First-principles data

HSE gives Sn substituting for Si (next to 5 Si, 1 Ta and 4 W) in TaW2Mo2Si10 [I4/mmm] (2.5% Sn) an electronic density of states near the Fermi level (within about 0.4 eV) of 0.128 states/eV per atom.

HSE predicts that the EuKNaNbO₅(1 0 0) surface [P4/nmm, tetragonal] (film thickness 8.5 Å) has a VBM depth below vacuum of 5.2 eV.

optB88-vdW predicts that the zirconium titanium oxide ZrTi₃O₈ [Cm, monoclinic] (remark: doubtful: it includes the strain energy of another functional's geometry) has a formation energy from the elements of -3.5 eV/atom.

r2SCAN+D4 gives Te replacing Cl in BaCl₂H₂O₇ [C2/c, monoclinic] (1/4 substitution) a net spin magnetisation per cell of 1 μ_B and a maximum spin magnetic moment on a single atom of 0.209 μ_B.